Computed values

r²SCAN gives O$_{2}$PbPt (Imma, No. 74) a mean atomic volume of 15.4 Å³/atom. r²SCAN gives GaPd$_{2}$Sb (Pmn2$_{1}$, No. 31) a mean atomic volume of 18.7 Å³/atom.